First-principles data

Rb2VI5Br (space group I4mm) / r²SCAN / largest single-site spin moment (m$_{max}$) 1.318 μ_B
rutile TaO$_{2}$ (space group P4$_{2}$/mnm, No. 136), +0.75% uniaxial strain along [100] / r²SCAN / c 2.849 Å / crystallographic density D$_{x}$ 10.01 g/cm3 / mean distance to the closest neighbouring atom 2.003 Å / minimum distance from O to its nearest neighbors 2.003 Å / maximum distance from O to its first-shell neighbors 2.082 Å / mean strain normal to the load axis -0.307 % [lab value: unstrained TaO2 (tetragonal, P42/mnm): a = 4.709, c = 3.065 Å, density = 10 g/cm³ (298 K)]
monoclinic HfS$_{3}$ (space group P2$_{1}$/m, No. 11), +3% uniaxial strain along [100], other dimensions held / GLLB-SC / electron effective mass m* 0.63 m_0
Mg2Ti2Ir2InAl (space group P-4m2), +1% biaxial strain in the (001) plane, other dimensions held / r²SCAN / hole effective mass (harmonic mean over directions) 0.669 m_0 / 50th-percentile optical transition energy 2.621 eV / energy difference ΔE with respect to the unstrained lattice 2.930 meV atom⁻¹ / avg. in-plane stress (+ = tension) 3.126 GPa
trigonal WTa$_{3}$Co$_{7}$Cu (space group P3m1, No. 156) / PBEsol / average volume per atom 12 Å³ per atom
hexagonal HfPdNiAl (space group P$\bar{6}$m2, No. 187) / rSCAN / average volume per atom 15 Å³ per atom
orthorhombic Co$_{9}$Cu$_{5}$ (space group Amm2, No. 38) / PBEsol / magnetization M 1.0 μB per atom
tetragonal CSe$_{2}$ (space group P4$_{2}$/mnm, No. 136), at 1 GPa / HSE06+D3 / unit-cell parameter a 5.377 Å / c 6.050 Å / crystallographic density D$_{x}$ 3.226 g/cm3 / mean distance to the closest neighbouring atom 1.683 Å / minimum distance from Se to its nearest neighbors 1.683 Å / maximum distance from Se to its first-shell neighbors 1.683 Å
CrPt3 (space group I4/mmm), spins parallel / PBEsol / unit-cell parameter a 3.843 Å / c 7.752 Å / crystallographic density D$_{x}$ 18.48 g/cm3 / mean distance to the closest neighbouring atom 2.717 Å
monoclinic ordered Hf$_{0.5}$Ti$_{0.5}$CrN (space group Pm, No. 6), +0.75% shear strain between [100] and [010] / r²SCAN / average DOS within approximately ±0.2 eV of the Fermi level 0.324 states/eV per atom / DOS spin polarization near E$_{F}$ -28.64 % / largest single-site spin moment (m$_{max}$) 1.601 μ_B
trigonal AgAlMo₂O₈ (space group P3̄m1) / HSE06 / electron effective mass m* 1.79 m_0
delafossite ScCuO$_{2}$ (space group R$\bar{3}$m, No. 166), +4.5% biaxial strain in the (0001) plane / HSE06 (remark: doubtful) / hole effective mass (harmonic mean over directions) 3.156 m_0
monoclinic MnS$_{6}$F$_{2}$ (space group C2/m, No. 12), -1.2% biaxial strain in the (010) plane / r2SCAN+rVV10 / largest single-site spin moment (m$_{max}$) 4.546 μ_B / energy difference ΔE with respect to the unstrained lattice 1.801 meV atom⁻¹ / avg. in-plane stress (+ = tension) -1.158 GPa
hexagonal Cr$_{4}$MoN$_{3}$ (space group P6$_{3}$/mmc, No. 194) / r²SCAN / magnetization M 0.0 μB per atom
Ni7Si (space group P-6m2) / r²SCAN (remark: doubtful; without LO-TO splitting) / top zone-centre optical mode 320 cm⁻¹
PtAu (space group R-3m) / r²SCAN / average DOS within approximately ±0.2 eV of the Fermi level 0.516 states/eV per atom / mean Fermi velocity ⟨v$_{F}$⟩ 7.197 10⁵ m/s
rhombohedral Co$_{3}$Ni$_{2}$Cu$_{2}$ (space group R3m, No. 160), at 9 GPa / r²SCAN / unit-cell parameter a 2.443 Å / c 42.45 Å / crystallographic density D$_{x}$ 9.565 g/cm3 / mean distance to the closest neighbouring atom 2.427 Å / minimum distance from Cu to its nearest neighbors 2.443 Å / maximum distance from Cu to its first-shell neighbors 2.515 Å
hexagonal PdAg$_{3}$ (space group P6$_{3}$/mmc, No. 194) / HSE06 / average DOS within approximately ±0.2 eV of the Fermi level 0.227 states/eV per atom
trigonal SrFeCr$_{2}$O$_{8}$ (space group P$\bar{3}$m1, No. 164) / PBEsol / magnetization M 0.3 μB per atom
tetragonal CrPt$_{4}$PdP (space group P4/mmm, No. 123) / PBEsol / magnetization M 0.5 μB per atom
FeO2Cl (space group C2/m) / PBEsol / average DOS within approximately ±0.4 eV of the Fermi level 0.625 states/eV per atom / DOS spin polarization near E$_{F}$ -13.56 % / largest single-site spin moment (m$_{max}$) 3.316 μ_B
rhombohedral CBrN (space group R3m, No. 160) / MS-B86bl / electron effective mass m* 1.00 m_0
In5GaAs3Sb3 (space group Pmm2) / r²SCAN / spectral reflectance at 589 nm 39.08 % / optical constant n at 589 nm 3.947 / optical constant n at 193 nm 0.957 / 193 nm extinction coefficient 2.238
monoclinic WInOCl$_{4}$ (space group C2/m, No. 12) / OFR2 (remark: doubtful: the average over energy may be far from the value at the Fermi level itself, and can even change the other way) / average DOS within approximately ±0.2 eV of the Fermi level 0.778 states/eV per atom
tetragonal SrLiZnAs$_{2}$ (space group I$\bar{4}$m2, No. 119), on the lattice of SrPdZnAs2 / MS-B86bl / average DOS within approximately ±0.2 eV of the Fermi level 0.386 states/eV per atom
LiScTe2 (space group Pmma) / PET-MAD-S 1.6 (machine-learned potential) / average volume per atom 26 Å³ per atom
α-NiMoO4 (space group C2/m), +1.6% biaxial strain in the (100) plane / PBEsol / average volume per atom 12 Å³ per atom
tetragonal Zr$_{5}$Au$_{3}$ (space group P4/mmm, No. 123) / MACE-MPA-0 (machine-learned potential) / average volume per atom 21 Å³ per atom
rutile VO2 (space group P42/mnm), +1.12% shear strain between [110] and [001] / r²SCAN / magnetization M 0.3 μB per atom
monoclinic Mg$_{2}$Pd$_{2}$TeSeO$_{12}$ (space group C2, No. 5) / r²SCAN / calculated band gap E$_{g}$ 1.9 eV
rhombohedral RuPt$_{2}$AgIr$_{4}$ (space group R$\bar{3}$m, No. 166) / PBEsol / average DOS within approximately ±0.2 eV of the Fermi level 1.252 states/eV per atom / DOS spin polarization near E$_{F}$ 8.69 % / largest single-site spin moment (m$_{max}$) 1.145 μ_B
monoclinic ZrS$_{2}$O$_{8}$ (space group C2/m, No. 12) / DD-PBE0 / photon energy at which the absorption coefficient reaches 10 μm⁻¹ 7.070 eV / spectral reflectance at 589 nm 6.416 % / optical constant n at 589 nm 1.679 / 589 nm extinction coefficient 0.000 / optical constant n at 193 nm 1.925 / 193 nm extinction coefficient 0.000